Calculated properties

Task: estimate the B3LYP-D4/C-PCM with no outer waters result for aqueous [Pt(H2O)4]²⁺ (square planar, singlet).
Answer: Pt–O distance to the aqua ligand 2.040 Å